Computed values

When an In atom (neighbours O at 2.09, 2.17, 2.21 and 2.30 Å; H at 1.80 Å; nearest metal Zn at 3.01 Å; 1.8 Å from the defect) at interstitial H (charge -1; as H on metal; nearest metals In at 1.8 Å, Zn at 2.2 Å, Zn at 2.9 Å, Zn at 2.9 Å and Ga at 3.1 Å) in a-In–Ga–Zn–O with cation ratio In:Ga:Zn = 1:3:2 is calculated with LAK ΔSCF on r2SCAN geometries (remark: not checked against measurements; a learned potential made the glass; usually not the lowest form at this charge; includes a lasting rearrangement of the glass; without the cell's charged background, about 0.2 eV higher per unit of positive charge), the ΔBE(In 3d) relative to the In mean in the defect-free film is 0.21 eV.

We ran r2SCAN ΔSCF on an In atom (neighbours O at 2.05, 2.13, 2.14, 2.18 and 2.19 Å; nearest metal Ga at 3.05 Å; 3.72 Å from the defect) at interstitial H (charge +1; as a hydroxyl; nearest metals Zn at 2.4 Å, Zn at 2.4 Å, In at 2.5 Å, Zn at 2.8 Å and In at 2.9 Å) in a-In–Ga–Zn–O with cation ratio In:Ga:Zn = 5:1:6 (remark: not checked against measurements; a learned potential made the glass; without the cell's charged background, about 0.2 eV higher per unit of positive charge) and found that its ΔBE(In 3d) relative to the In mean in the defect-free film is 0.08 eV.